According to DFT (PBEsol), trigonal CrMo₂Ta₃N₆ (P3m1) ((0001) plane strained biaxially by -0.5%) has an ε⊥ (normal to the (0001) plane) of 0.242 %.